| Compound | Space group | System | Functional | Lowest zone-center optical phonon frequency (negative if imaginary) [cm-1] |
|---|---|---|---|---|
| CH$_{3}$N$_{3}$O$_{2}$S | P-1 | at 1.5 GPa | rVV10 | 53.44 |
| Mo15Sn2Se19 | R-3c | - | r2SCAN | -42.57 |
| Zr$_{6}$CBi | R-3 | - | PBEsol | 60.94 |
| Sc$_{4}$CdCu$_{2}$Zn | R-3m | - | PET-MAD-S 1.6 (machine-learned potential) | 67.09 |
| CH$_{3}$F$_{2}$NOS | P-1 | at 1 GPa | r2SCAN+D3(BJ) | 40.98 |
| C$_{3}$H$_{9}$IPb | P2$_{1}$/m | - | rVV10 | -67.67 |
| ordered Mg$_{0.4}$Zn$_{0.6}$O | Imm2 | - | rigid-ion Morse (force field) | 75.08 |
| dry ice (CO$_{2}$) | - | - | HSE06+D3 | 58.57 |